Simulation summary

When the point defect Pt_Mo⁰ in tetragonal MoPt3 in P4/mmm (36-atom cell, Mo-rich) is calculated with r2SCAN+SOC (remark: doubtful: it includes the strain energy of another functional's geometry), the formation energy is 0.98 eV.
When the point defect Mo_Nb⁰ (next to 6 Mo, 6 Nb and 2 Pt) in monoclinic Nb6Mo5Pt in C2/m (24-atom cell, from the pure elements) is calculated with r2SCAN, the formation energy is 0.56 eV.
We ran r2SCAN on the point defect V_As⁰ (3-fold site) in trigonal Ba3Au2Zn2As4 in P-3m1 (33-atom cell, from the pure elements) (remark: doubtful) and found that its formation energy is 2.90 eV.
We ran HSE06 on the point defect V_Ta⁰ in a sheet of Zr2TaSe6 (36-atom cell, from the pure elements) (remark: doubtful: it includes the strain energy of another functional's geometry) and found that its formation energy is 3.72 eV.
We ran r2SCAN on the point defect V_B⁰ (site 3 of 3) in orthorhombic NbW2MoB4 in Amm2 (24-atom cell, from the pure elements) and found that its formation energy is 1.19 eV.
When the point defect V_Ir⁰ in rhombohedral Na2LiIrCl6 in R3 (40-atom cell, from the pure elements) is calculated with r2SCAN+D3(BJ)-ATM, the formation energy is 3.76 eV.
When the point defect V_Bi⁰ in cubic Pd3Bi2S2 in I213 (28-atom cell, from the pure elements) is calculated with r2SCAN, the formation energy is 0.94 eV.
When the point defect V_Cu⁰ (next to 4 Cu, 3 Ga, 3 Sc and 1 Zr) in hexagonal ScZrCu4Ga2 in P-6m2 (32-atom cell, from the pure elements) is calculated with SOGGA (remark: doubtful: it includes the strain energy of another functional's geometry), the formation energy is 1.15 eV.
When the point defect Y_i⁰ in hexagonal YPd2Si in P63/mmc (32-atom cell, from the pure elements) is calculated with r2SCAN (remark: doubtful), the formation energy is 1.66 eV.
We ran LDA on the point defect Al_i⁰ in orthorhombic Cd2SnO4 in Pbam (28-atom cell, from the pure elements) (remark: doubtful: it includes the strain energy of another functional's geometry) and found that its formation energy is 0.13 eV.
When a neutral In vacancy (next to 4 P) in In2Ga3P4As in Cm (30-atom cell, from the pure elements) is calculated with PBEsol, the formation energy is 3.72 eV.
We ran SG4 on the point defect Ta_Ru⁰ (next to 8 Ru and 4 Ti) in tetragonal TiTaRu6 in P4/mmm (32-atom cell, from the pure elements) (remark: doubtful: it includes the strain energy of another functional's geometry) and found that its formation energy is -0.87 eV.